Computed values

Formula  Symmetry  System  Theory  Remark  Result
V2CrCo  P4/mmm  neutral vacant chromium site, 32-atom cell  r2SCAN  doubtful  average outward relaxation of the first-neighbor shell around the defect -0.074 Å; maximum displacement of a host atom from its unrelaxed position 0.074 Å
Bi4Sb2SeTe8  P3m1  neutral Te vacancy (site 2 of 8), 45-atom cell  r2SCAN+D3(BJ)  -  average outward relaxation of the first-neighbor shell around the defect -0.137 Å; maximum displacement of a host atom from its unrelaxed position 0.452 Å
GaAlBN3  Cc  neutral aluminum antisite on the nitrogen site (site 1 of 3), 36-atom cell  HSE06  -  average outward relaxation of the first-neighbor shell around the defect 0.211 Å; maximum displacement of a host atom from its unrelaxed position 0.446 Å
InGa5Sb6  P3m1  neutral In-on-Ga antisite (site 1 of 5), 48-atom cell  r2SCAN  -  average outward relaxation of the first-neighbor shell around the defect 0.117 Å; maximum displacement of a host atom from its unrelaxed position 0.181 Å
MoPt9Cu2  P4/mmm  neutral vacant platinum site (site 3 of 4), 48-atom cell  r2SCAN  -  average outward relaxation of the first-neighbor shell around the defect -0.047 Å; maximum displacement of a host atom from its unrelaxed position 0.054 Å
Pd6Cu5Ge  Immm  neutral palladium antisite on the copper site (next to 6 Cu and 8 Pd), 24-atom cell  r2SCAN  doubtful: the result may have an error that comes from the set-up or the analysis  average outward relaxation of the first-neighbor shell around the defect 0.020 Å
CaCoGa4  P21/m  neutral Ca vacancy, 24-atom cell  r2SCAN  -  average outward relaxation of the first-neighbor shell around the defect -0.086 Å; maximum displacement of a host atom from its unrelaxed position 0.218 Å
CaMn6As4  P-6m2  neutral Ca-on-As antisite (9-fold site), 33-atom cell  r2SCAN  not the ground state  average outward relaxation of the first-neighbor shell around the defect 0.181 Å; maximum displacement of a host atom from its unrelaxed position 0.203 Å
Ba2RuN2  I4/mmm  neutral Ru vacancy, 25-atom cell  r2SCAN  -  average outward relaxation of the first-neighbor shell around the defect 0.637 Å; maximum displacement of a host atom from its unrelaxed position 0.698 Å
GaAl5PAs5  Pmm2  neutral Al-on-As antisite (site 5 of 5), 24-atom cell  r2SCAN  -  average outward relaxation of the first-neighbor shell around the defect 0.112 Å; maximum displacement of a host atom from its unrelaxed position 0.146 Å
TaPt9Cu2  P4/mmm  neutral tantalum antisite on the copper site, 24-atom cell  r2SCAN  -  average outward relaxation of the first-neighbor shell around the defect 0.004 Å; maximum displacement of a host atom from its unrelaxed position 0.093 Å
CaAuBi2  P4/nmm  neutral vacant gold site, 32-atom cell  r2SCAN  -  average outward relaxation of the first-neighbor shell around the defect -0.049 Å; maximum displacement of a host atom from its unrelaxed position 0.084 Å